Formula; Symmetry; Case; Functional; Remark; Result
wurtzite ZnO; P63mc; vacancy of O next to interstitial H, charge +1, C3v symmetry, local vibrational mode: the 2nd highest of 2; r2SCAN; the H fills the vacancy; "share of the mode's kinetic energy (on the defect's H) 0.90; angle of the motion from the c axis (for the defect's H) 0 degrees"
cubic Cu2O; Pn-3m, #224; H–H complex (H_i–H_i), charge 0, C1 symmetry, local vibrational mode: the 4th highest of 6 found about its light atoms, a bend or wag of H across its bond to O; r2SCAN; "the structure may be metastable in r2SCAN; the defect has a further local mode, which wasn't calculated"; "share of the mode's kinetic energy (on the defect's H nearest to O) 0.94; share of the mode's kinetic energy (on an O 0.98 Å from the defect's H) 0.05; angle of the motion from a ⟨110⟩ direction (for the defect's H nearest to O) 14 degrees"